Compound & Space group & System & Method & Field gradient Vzz at V [10²¹ V/m²] & Asymmetry η of the gradient at V & Quadrupole coupling of ⁵¹V [MHz] & Frequency of ⁵¹V's highest NQR line [MHz] \\
\hline
intermetallic Ta3VRu2 & Cmmm & element: V & PBE & -4.31 & 0.07 & 5.42 & 1.16 \\